First-principles data

DFT (PBEsol) run on Mo at the coincidence-site interface formed by Ru(0001) and WC-structure TaN(0001) with Ta termination, one impurity atom per 1.01 nm², near-coincidence match of 16:13 surface cells, in-plane rotation 13.9°, misfit accommodated by straining TaN 2.2% and 2.2% (remark: the same calculation in r2SCAN missed its lab check; an idealized interface, with no sites tried inside the TaN; the conductor would break within itself first) finished: Rice-Wang change in the work of separation per solute atom (negative if embrittling) (solute on the TaN fracture surface) = 1.36 eV